formula	theory	result
O2 on O(1/4 ML)/Ru(1 ML)/Re(0001)	BEEF-vdW (VASP, free layers: 2, k points: 12, layers: 6, spin orbit: False)	O2 dissociation barrier 0.00 eV; O2 dissociative adsorption energy -3.76 eV; work function before O2 arrives 5.19 eV
O2 on O-covered Rh(111) (θO = 1/2 ML) at a strain of -2%	BEEF-vdW (Quantum ESPRESSO)	O2 dissociation barrier 0.47 eV; O2 dissociative adsorption energy -0.75 eV; work function before O2 arrives 6.60 eV
O2 on (0001)-oriented rhenium with an oxygen adlayer of 1/4 monolayer	the mean of r²SCAN and BEEF-vdW	O2 dissociation barrier 0.00 eV; O2 dissociative adsorption energy -6.50 eV
O2 on Ru(0001) covered by a single atomic layer of Pd (no coadsorbates)	the mean of r²SCAN and BEEF-vdW	O2 dissociation barrier 0.62 eV; O2 dissociative adsorption energy -1.09 eV; work function before O2 arrives 5.12 eV
O2 on clean Pt(111)	BEEF-vdW (VASP, free layers: 2, k points: 12, layers: 6)	O2 dissociation barrier 0.00 eV; O2 dissociative adsorption energy -1.75 eV; work function before O2 arrives 5.86 eV
O2/Ru(0001) with 3/8 ML coadsorbed oxygen (beside the pair)	the mean of r²SCAN and BEEF-vdW	O2 dissociation barrier 0.00 eV; O2 dissociative adsorption energy -3.83 eV; work function before O2 arrives 5.73 eV